[DFT (PBE)] chromium tribromide, nanosheet: ΔHf = -0.93 eV/atom